Calculated properties

## cesium copper tribromide(100) slab (space group I4/mmm), film 11.0 angstroms in thickness
r2SCAN results
electron affinity: 5.98 eV

## NbPd(110) slab (space group P4/mmm), film 9.8 angstroms in thickness
PBEsol results
work function: 4.27 eV

## Rb2N3I (space group P4/mbm), selenium substitutional on nitrogen (SeN) (5-fold site), 1/12 substitution
PBEsol results
theoretical widest gap near the Fermi level: 2.779 eV
theoretical gap between filled and empty levels: 0.062 eV

## Au2GaTe3 (space group Cc)
PBEsol results
lowest optical phonon at the zone centre (negative if imaginary): 25.31 cm⁻¹

## ScOsGe(10-10) slab (space group P-62m), film 18.0 angstroms in thickness
HSEsol results
remark: doubtful: it includes the strain energy of another functional's geometry
surface energy: 2.54 J/m²

## W3Ru (space group Pm-3n), niobium substitutional on tungsten (NbW), 1/24 substitution
r2SCAN results
density of states within about 0.4 eV of the Fermi level: 0.905 states/eV per atom

## La2BiO5 (space group C2), neutral La vacancy (site 3 of 4), 32-atom cell, from the pure elements
PBEsol results
remark: doubtful: a reported test of magnetic order or of stability may not show what is said of it
formation energy: 11.49 eV

## RaCrS2 (space group P4/nmm)
PBEsol results
bulk modulus: 56 GPa

## RuNi8 (space group I4/mmm)
SCAN+rVV10 results
density of states within about 0.4 eV of the Fermi level: 0.954 states/eV per atom
spin polarisation near the Fermi level: -55.18 %
largest spin moment on one atom: 1.638 μB

## BaPbZr2O6 (space group R3)
r²SCANh results
theoretical band gap: 4.29 eV

## HfZr3Se8 (space group R-3m), freestanding sheet, 1L
rVV10 results
hole mass (harmonic mean over directions): 0.181 m_e

## Y7Co2Te2 (space group Imm2), phosphorus substitutional on tellurium (PTe) (8-fold site), 1/6 substitution
LDA results
density of states within about 0.4 eV of the Fermi level: 0.948 states/eV per atom